Crystal, Space group, Method, Result
hafnium boride HfB, No. 63, r2SCAN, logarithmic average phonon frequency ω_log in r2SCAN 25.4 meV; intrinsic London penetration depth calculated with r²SCAN 45 nm; coherence length ξ of the defect-free superconductor calculated with the r2SCAN functional 3082 nm; λep⟨(ħω)²⟩ with the r²SCAN functional 511 meV²
lithium nickel palladium antimonide LiNiPdSb, No. 129, r2SCAN, logarithmic average phonon frequency ω_log in r2SCAN 8.8 meV; intrinsic London penetration depth calculated with r²SCAN 42 nm; coherence length ξ of the defect-free superconductor calculated with the r2SCAN functional 492 nm; Fermi-surface variation of the superconducting energy gap Δ calculated with r2SCAN 76 %; λep⟨(ħω)²⟩ with the r²SCAN functional 98 meV²
cobalt beryllium boride Co2Be9B, No. 160, r2SCAN, logarithmic average phonon frequency ω_log in r2SCAN 43.8 meV; λep⟨(ħω)²⟩ with the r²SCAN functional 739 meV²
zirconium oxide Zr3O4, No. 115, r2SCAN, logarithmic average phonon frequency ω_log in r2SCAN 29.0 meV; intrinsic London penetration depth calculated with r²SCAN 104 nm; coherence length ξ of the defect-free superconductor calculated with the r2SCAN functional 276 nm; Fermi-surface variation of the superconducting energy gap Δ calculated with r2SCAN 113 %; λep⟨(ħω)²⟩ with the r²SCAN functional 614 meV²
AlB2-type ScB2, -, r2SCAN, logarithmic average phonon frequency ω_log in r2SCAN 53.5 meV; intrinsic London penetration depth calculated with r²SCAN 41 nm; coherence length ξ of the defect-free superconductor calculated with the r2SCAN functional 6555 nm; λep⟨(ħω)²⟩ with the r²SCAN functional 1171 meV²
zirconium oxide Zr2O, No. 58, r2SCAN, logarithmic average phonon frequency ω_log in r2SCAN 23.5 meV; λep⟨(ħω)²⟩ with the r²SCAN functional 257 meV²
tantalum boride Ta3B4, No. 71, r2SCAN, logarithmic average phonon frequency ω_log in r2SCAN 30.0 meV; intrinsic London penetration depth calculated with r²SCAN 38 nm; coherence length ξ of the defect-free superconductor calculated with the r2SCAN functional 2647 nm; λep⟨(ħω)²⟩ with the r²SCAN functional 778 meV²
ordered Cu3Ge0.5Si0.5, No. 225, r2SCAN, logarithmic average phonon frequency ω_log in r2SCAN 17.4 meV; λep⟨(ħω)²⟩ with the r²SCAN functional 128 meV²